First-principles data

Task: estimate the r2SCAN+D4+SOC result for AlAu2GaSe4 (space group I-42m).
Answer: volume 24.0 Å³ per atom